First-principles data

ScHfAs in P4/nmm, on the lattice of ScHfSb
functional: DFT (r2SCAN)
density of electronic states g(E) within roughly 0.2 eV on either side of the Fermi level: 0.795 states/eV per atom
G$_{VRH}$: 38.92 GPa
polycrystalline Young's modulus (Hill): 95.01 GPa
elastic stiffness constant C$_{11}$: 91.96 GPa
elastic stiffness constant C$_{12}$: 42.00 GPa
elastic stiffness constant C$_{13}$: 31.59 GPa

NiPtCu$_6$ in P4/mmm
functional: MS-B86bl
density of electronic states g(E) within roughly 0.2 eV on either side of the Fermi level: 0.548 states/eV per atom

CoNiFeCu in Pmm2
functional: DFT-PBEsol
density of electronic states g(E) within roughly 0.2 eV on either side of the Fermi level: 0.784 states/eV per atom
spin polarization near E$_F$: -55.53 %
largest single-site spin moment (m$_{max}$): 2.534 μB

Y$_2$NiAl$_4$Ge$_2$ in I4/mmm, -3.6% biaxial strain in the (110) plane
functional: DFT-PBEsol
density of electronic states g(E) within roughly 0.2 eV on either side of the Fermi level: 0.337 states/eV per atom
elastic strain energy: 37.16 meV per atom
mean biaxial stress (tension positive): -9.735 GPa

Nb3Fe in P4/mmm
functional: v2-sregTM
density of electronic states g(E) within roughly 0.2 eV on either side of the Fermi level: 0.844 states/eV per atom
mean Fermi velocity ⟨v$_F$⟩: 4.328 10⁵ m/s
spin polarization near E$_F$: 19.73 %
largest single-site spin moment (m$_{max}$): 1.259 μB

KAgCl$_3$ in R$\bar{3}$c, started as R3c
functional: vdW-DF-C09
density of electronic states g(E) within roughly 0.2 eV on either side of the Fermi level: 0.300 states/eV per atom
total energy with respect to the R$\bar{3}$c structure: 0.00 meV per atom

Zr$_2$Ti$_2$Ag in Cmmm
functional: SOGGA
density of electronic states g(E) within roughly 0.2 eV on either side of the Fermi level: 1.072 states/eV per atom

Ti$_2$AuAg in I4/mmm
functional: SCAN+rVV10
density of electronic states g(E) within roughly 0.2 eV on either side of the Fermi level: 1.249 states/eV per atom
mean Fermi velocity ⟨v$_F$⟩: 3.855 10⁵ m/s

RhCo$_4$Ga$_5$ in P4/mmm, -0.5% uniaxial strain along [001]
functional: DFT (r2SCAN)
density of electronic states g(E) within roughly 0.2 eV on either side of the Fermi level: 0.391 states/eV per atom
spin polarization near E$_F$: 34.43 %
largest single-site spin moment (m$_{max}$): 0.608 μB

TaMo$_2$ in Fd$\bar{3}$m
functional: optB88-vdW
density of electronic states g(E) within roughly 0.2 eV on either side of the Fermi level: 1.123 states/eV per atom

Cu$_2$BiMnSe$_4$ in I$\bar{4}$2m
functional: DFT (r2SCAN)
density of electronic states g(E) within roughly 0.2 eV on either side of the Fermi level: 0.337 states/eV per atom
spin polarization near E$_F$: 74.57 %
largest single-site spin moment (m$_{max}$): 4.203 μB

Ge$_3$Si$_4$C$_3$ in Cm, at 8 GPa
functional: DFT-PBEsol
remark: doubtful: the k-mesh, or the interpolation on it, may be too coarse
density of electronic states g(E) within roughly 0.2 eV on either side of the Fermi level: 0.125 states/eV per atom

Ag$_4$Mg$_5$Tl in P4/mmm, +1.5% biaxial strain in the (001) plane
functional: DFT (LDA)
density of electronic states g(E) within roughly 0.2 eV on either side of the Fermi level: 0.295 states/eV per atom

WIr2Co in Ama2
functional: WC
density of electronic states g(E) within roughly 0.2 eV on either side of the Fermi level: 0.732 states/eV per atom

W$_2$AlC in P6$_3$/mmc, +1.12% shear strain between [11-20] and [0001]
functional: hybrid DFT (HSE06)
density of electronic states g(E) within roughly 0.2 eV on either side of the Fermi level: 0.410 states/eV per atom
elastic strain energy: 0.769 meV per atom
τ: 1.651 GPa

IrNi4CuAl4 in Cm, +3% biaxial strain in the (100) plane
functional: DFT-PBEsol
density of electronic states g(E) within roughly 0.2 eV on either side of the Fermi level: 0.524 states/eV per atom
elastic strain energy: 15.33 meV per atom
mean biaxial stress (tension positive): 5.548 GPa

ScPtCuTl in F$\bar{4}$3m
functional: AM05
density of electronic states g(E) within roughly 0.2 eV on either side of the Fermi level: 0.513 states/eV per atom
mean Fermi velocity ⟨v$_F$⟩: 5.741 10⁵ m/s

CrNiSn in F$\bar{4}$3m
functional: WC
remark: not the ground state
density of electronic states g(E) within roughly 0.2 eV on either side of the Fermi level: 1.148 states/eV per atom
mean Fermi velocity ⟨v$_F$⟩: 1.283 10⁵ m/s
spin polarization near E$_F$: 66.64 %
largest single-site spin moment (m$_{max}$): 2.193 μB

Ca$_6$Mg$_2$CN in P4/mmm
functional: DFT-PBEsol
density of electronic states g(E) within roughly 0.2 eV on either side of the Fermi level: 0.895 states/eV per atom

Zr$_4$SnC$_2$Se in P$\bar{6}$m2
functional: r2SCAN+rVV10
density of electronic states g(E) within roughly 0.2 eV on either side of the Fermi level: 0.343 states/eV per atom

Zr$_3$Ru$_2$Cu in P4/mmm, on the lattice of Zr3Fe2Cu
functional: TM
density of electronic states g(E) within roughly 0.2 eV on either side of the Fermi level: 0.589 states/eV per atom

Sc$_6$Ga$_2$N in Fm$\bar{3}$m
functional: DFT (LDA)
density of electronic states g(E) within roughly 0.2 eV on either side of the Fermi level: 0.838 states/eV per atom

FeCo$_7$ in Cmmm
functional: rMS-RPBEl
density of electronic states g(E) within roughly 0.2 eV on either side of the Fermi level: 0.610 states/eV per atom
spin polarization near E$_F$: -52.29 %
largest single-site spin moment (m$_{max}$): 2.778 μB

Ir$_2$CoAl$_4$ in P4/mmm
functional: DFT (r2SCAN)
density of electronic states g(E) within roughly 0.2 eV on either side of the Fermi level: 0.313 states/eV per atom
spin polarization near E$_F$: 37.04 %
G$_{VRH}$: 75.04 GPa
polycrystalline Young's modulus (Hill): 197.3 GPa
elastic stiffness constant C$_{11}$: 311.2 GPa
elastic stiffness constant C$_{12}$: 78.76 GPa